Q: What does DFT-r2SCAN give for Ti2MnIr2AuGa2 (space group Pmm2, orthorhombic)?
A: The nearest neighbours (Ti–Ir) is 2.58 Å, the nearest neighbours (Ir–Ga) is 2.63 Å, the nearest neighbours (Mn–Ga) is 2.64 Å, the nearest neighbours (Ti–Mn) is 2.64 Å and the nearest neighbours (Au–Ga) is 2.72 Å.